DFT results

| compound | symmetry | case | method | remark | result |
|---|---|---|---|---|---|
| CaIrSi | #198 | (110) surface plane | DFT-r2SCAN | - | surface energy 1.07 J/m² |
| CoNi | #51 | (111) surface plane | DFT-r2SCAN | - | work function 4.76 eV |
| Pb₁₂HgZr₁₁O₃₆ | #1 | (112) surface plane | DFT-r2SCAN | perhaps lowered by a distortion | surface energy 0.80 J/m² |
| double perovskite La₂MgZrO₆ | - | neutral O vacancy, O-rich limit | DFT-HSE06 | - | defect formation energy 6.58 eV |